DFT results

AlEt3 adsorbed on bare β-Si3N4(0001), coverage 0.67 per nm², reacted: split into Al (on N) and 3 × C2H5 (on Si), 3 Al-C bonds opened by RPBE-D3//r²SCAN+rVV10 (remark: not checked against measurements; counts from the monomer, though the vapour can be largely dimers; the surface is metastable, as it has a lower form; other products may be lower) → reactive chemisorption energy, gas-phase reference (negative = exothermic) -7.38 eV
Hf(NMe2)4 adsorbed on hydroxylated monoclinic ZrO2(-111), with 2.3 terminal OH, 2.3 bridging OH and 2.3 H2O per nm², coverage 0.75 per nm², reacted: HfC8H25N4 (with H from the surface, on O and Zr) by HSE06-D3//r²SCAN+rVV10 (remark: not checked against measurements; other products may be lower) → reactive chemisorption energy, gas-phase reference (negative = exothermic) -3.36 eV